Formula	Symmetry	Case	Method	Remark	Result
Ba4FeBi3O12 (barium iron bismuth oxide)	No. 229	neutral oxygen vacancy defect (Vac(O)) (next to 2 Bi), 40 atoms/cell	optPBE-vdW	doubtful	spin polarization ratio near the Fermi energy -27.53 %; M_tot per cell 7.876 μ_B
Co-Ni-Al compound CoNi3Al3	No. 44	(100) facet, 6.6-Å-thick slab	r2SCAN	-	spin polarization ratio near the Fermi energy -33.02 %; largest single-site spin moment (m_max) 1.886 μ_B
Fe-Pt-Ga compound FePt2Ga	No. 139	(100) facet, 7.8-Å-thick slab	PBEsol	doubtful	spin polarization ratio near the Fermi energy -52.58 %
YFeIrSi2 (yttrium iron iridium silicide)	No. 119	(100) facet, 6.0-Å-thick slab	HSE06	doubtful	spin polarization ratio near the Fermi energy 14.54 %